Within r²SCAN, trigonal Ga2LiGe2 (P3m1, trigonal) is found to have a volume of 19.5 Å³ per atom.